First-principles data

wurtzite zinc monoxide, nitrogen at the oxygen position adjacent to sodium at the zinc position, charge +4, C1 symmetry, local vibrational mode: the 5th highest of 5 found about its light atoms, in a phonon gap
functional: r2SCAN meta-GGA
remark: its lab check passed, but had no case like this; further local modes may be missing
vibrational frequency in the harmonic approximation: 326 cm-1
harmonic wavenumber after ¹⁴N → ¹⁵N isotopic substitution at the defect N atom: 323 cm-1

w-aluminium nitride, germanium at the aluminum position adjacent to a vacancy on the nitrogen sublattice, charge +1, spin 1/2, about Cs symmetry, nucleus: N with 4 Al at 1.86 to 1.92 Å, 4.36 Å from the atom with the most spin, mean of 2 alike
functional: HSE06 hybrid DFT
local p-channel spin population (PAW-sphere projection): 0.015 electrons

Al8SbAs7 (F-43m), carbon at an interstitial site, ordered alloy
functional: HSE06 hybrid DFT
remark: a charge may not be stable; a lower state may be missing; this method missed its lab check
lowest stable charge state: -2 e

beta-Ga2O3 (C2/m), Li on Ga's site next to S on O's site, charge +1, spin 1/2, on the Ga site with 4 O at a mean 1.84 Å and the O site with 3 Ga at a mean 1.91 Å, about C1 symmetry, nucleus: O with 3 Ga at 1.84 to 1.97 Å, 2.78 Å from the atom with the most spin
functional: r2SCAN on HSE06 geometries
remark: this charge is never the stable one; in a test radical the isotropic part was over 25% off the all-electron value
isotropic ¹⁷O hyperfine constant A_iso: -38.2 MHz
anisotropic ¹⁷O hyperfine coupling constant b (A∥ = a + 2b): -14.4 MHz